First-principles data

When ZrFePd4 (space group F-43m) is calculated with PET-OMat-S (machine-learned potential), the isotropic shear modulus μ (Hill approximation) is 50.69 GPa, the VRH Young's modulus is 136.4 GPa, the elastic stiffness c11 is 196.2 GPa, the elastic stiffness c12 is 122.1 GPa, the elastic stiffness c44 is 62.50 GPa and the maximum phonon frequency at Γ (simulation cell) is 330.3 cm^-1.
We ran DFT (r2SCAN) on a (001)-oriented CsTl2NbTe4 surface (space group I-42m) (9.0 Å thin film) and found that its calculated minimum direct band gap is 2.015 eV.
We ran DFT (r2SCAN) on the (010) surface of VNiGe (space group Pnma) (5.4 Å film) and found that its mean density of states in a window of roughly ±0.2 eV centred on EF is 0.650 states/eV per atom, its spin polarization near the Fermi level is 38.24 % and its maximum local spin moment is 2.319 μ_B.
We ran hybrid DFT (HSE06) on a (100)-oriented Sc2Se surface (space group Pnma) (14.4 Å thin film) and found that its work function φ is 3.43 eV.
When a neutral Mg vacancy defect in MgPt6Sn (space group P4/mmm) (32-atom supercell, referenced to the pure elements) is calculated with DFT-PBEsol, the defect formation energy is 3.64 eV.
We ran SevenNet-l3i5 (machine-learned potential) on a Zn substitutional on Sn in Ca5Sn2Sb (space group Fmmm) (1 out of 8) and found that its substitutional energy is 0.96 eV.
When the (101) surface of SrY4In5 (space group P4/mmm) (11.1 Å film) is calculated with DFT (r2SCAN), the work function φ is 3.34 eV.
We ran DFT (r2SCAN) on a (010)-oriented Mg3Ga2Al surface (space group Ibam) (21.3 Å thin film) (remark: doubtful) and found that its mean density of states in a window of roughly ±0.2 eV centred on EF is 0.295 states/eV per atom.
We ran hybrid DFT (HSE06) on CaPtSi (space group P213) and found that its calculated bandgap is 0.00 eV.
When ordered Li2BeSn0.75Ge0.25 (space group P-43m) is calculated with DFT-PBEsol, the formation energy from the elements is -0.20 eV per atom.
We ran DD-RSH-CAM on a Mg substitutional on Ta in tantalum(V) oxide (space group Cmmm) (1 out of 8) and found that its calculated HOMO-LUMO gap is 1.491 eV, its net spin magnetic moment per cell is 3 μ_B and its maximum local spin moment is 0.893 μ_B.
When an Ir substitutional on Co in MnCoGa2 (space group P4/mmm) (1 out of 8) is calculated with BEEF-vdW, the mean density of states in a window of roughly ±0.4 eV centred on EF is 0.548 states/eV per atom, the spin polarization near the Fermi level is -21.13 %, the net spin magnetic moment per cell is 19.67 μ_B and the maximum local spin moment is 2.806 μ_B.
When a (001)-oriented Gd2SCl4 surface (space group C2/c) (10.3 Å thin film) is calculated with hybrid DFT (HSE06), the IP is 8.33 eV.
When a Ni substitutional on Au (site 3 of 3) in Pd2Au5Zn (space group Pbam) (1 out of 20) is calculated with DFT (r2SCAN), the mean density of states in a window of roughly ±0.4 eV centred on EF is 0.355 states/eV per atom.
When a sheet of CuB2C8N8 (space group C2/m) (2 layers) is calculated with r2SCAN+D3(BJ)-ATM, the cleavage energy is 0.40 J m⁻².
We ran PBEsol+D3 on ordered Mg0.4Hg0.2Zn0.4Se (space group I-4m2) and found that its direction-averaged hole mass mh (harmonic mean) is 0.317 m_e.
We ran DFT (LDA) on a Bi substitutional on Sn in Ta3Sn (space group Pm-3n) (doped with 25% bismuth) and found that its mean density of states in a window of roughly ±0.4 eV centred on EF is 0.943 states/eV per atom.
We ran DFT (r2SCAN) on the (110) surface of Nb2VMo (space group Fm-3m) (4.5 Å film) and found that its E_surf is 2.56 J m⁻².
When a (100)-oriented Ba3LaO4 surface (space group I4/mmm) (10.7 Å thin film) is calculated with DFT (r2SCAN), the mean density of states in a window of roughly ±0.2 eV centred on EF is 0.398 states/eV per atom.
We ran DFT-PBEsol on the (10-11) surface of Ga2Al3 (space group R-3m) (7.5 Å film) (remark: doubtful) and found that its mean density of states in a window of roughly ±0.2 eV centred on EF is 0.358 states/eV per atom.
We ran EAM (force field) on a (11-20)-oriented Co3Al surface (space group P-6m2) (3.8 Å thin film) and found that its E_surf is 1.93 J m⁻².
We ran SOGGA on the (11-20) surface of Pb4SnSeTe4 (space group R-3m) (4.5 Å film) and found that its calculated bandgap is 1.12 eV.
When TiBi2 (space group I4/mcm) is calculated with hybrid DFT (HSE06), the mean density of states in a window of roughly ±0.2 eV centred on EF is 0.413 states/eV per atom.
We ran vdW-DF-cx on Pd4Au (space group Immm) and found that its calculated bandgap is 0.00 eV.